{"compound": "beta-zinc diphosphide", "system": "Be_P center (site 1 of 4), 1/32 substitution", "method": "r²SCAN", "remark": "doubtful", "substitution energy [eV]": 1.7}
{"compound": "Al9Cu4Pt2", "space_group": "R3", "system": "V_Al^{×} center (site 5 of 5), supercell of 30 atoms", "method": "r²SCAN", "mean outward shift of the defect site's first shell of neighbours [Å]": -0.045, "largest shift of a host atom [Å]": 0.186}
{"compound": "BaZnAl2", "space_group": "R-3m", "system": "(11-20) surface, 6.5 Å film", "method": "PBEsol", "density of states within about 0.2 eV of the Fermi level [states/eV per atom]": 0.640}
{"compound": "PdCoV2", "space_group": "P4/mmm", "method": "HSE06", "density of states within about 0.4 eV of the Fermi level [states/eV per atom]": 0.676}
{"compound": "ZnTiO3", "space_group": "Cmc21", "system": "(010) surface, 20.5 Å film", "method": "r²SCAN", "electron affinity [eV]": 3.7}
{"compound": "AlCsSe2 (001)", "space_group": "C2/c", "system": "11.1-Å-thick slab", "method": "rSCAN", "ionization potential [eV]": 5.4}
{"compound": "Ni2CeGe2", "space_group": "I4/mmm", "system": "Co_Ni center, with 25% cobalt", "method": "SCAN+rVV10", "density of states within about 0.4 eV of the Fermi level [states/eV per atom]": 1.126, "spin polarisation near the Fermi level [%]": 46.40, "net spin moment of the cell [μB]": 2.831, "largest spin moment on one atom [μB]": 1.414}
{"compound": "PdWSi", "space_group": "Pnma", "method": "SCAN+rVV10", "remark": "doubtful: it relaxed to a cell whose proportions differ from the given one's by over 8%", "formation energy [eV per atom]": -0.2}
{"compound": "2H-zinc(II) selenide", "system": "C_Zn center, 1/18 substitution", "method": "r²SCAN", "substitution energy [eV]": 6.6}
{"compound": "cubic calcium fluoride", "system": "W_Ca center, 1/8 substitution", "method": "r²SCAN", "net spin moment of the cell [μB]": 4}
{"compound": "TlMgKSiTe4", "space_group": "I222", "system": "Br_Te center, 1/16 substitution", "method": "TASK", "net spin moment of the cell [μB]": 1, "largest spin moment on one atom [μB]": 0.288}
{"compound": "Ag2Pd3Y3", "space_group": "P63/mcm", "method": "PET-OMAD-S (machine-learned potential)", "elastic constant C44 [GPa]": 4.73, "Poisson's ratio (Hill average)": 0.403}